Task: estimate the LAK on r²SCAN geometries result for an O atom (bonded to 2 In and 1 Zn; 3.24 Å from the defect) at interstitial H (charge -1; as H on metal; nearest metals Zn at 1.6 Å, In at 2.1 Å, Ga at 2.3 Å, Ga at 2.9 Å and Ga at 3.0 Å) in amorphous phase of InGaZnO4 (270 K/ps quench) (remark: such values missed their lab check; a learned potential made the glass; usually not the lowest form at this charge).
Answer: oxygen-17 quadrupolar coupling C_Q 4.34 MHz